Simulation summary

Crystal, Space group, System, Method, Remark, Density of states within about 0.4 eV of the Fermi energy [states/eV per atom]
TaMo3Se7Te, P3m1, "P substituting for Te, 1 in 4", DFT-r2SCAN, "doubtful: the cells may differ in a second way, such as a distortion that only some of them made, so their differences needn't come from the stated change", 0.298